Simulation summary

Crystal; Space group; Theory; E_form [eV per atom]
Ag2CdGeSe4; Aem2; PET-OMat-S (machine-learned potential); -0.3
YScB2N4; Cm; SevenNet-0 (machine-learned potential); -1.1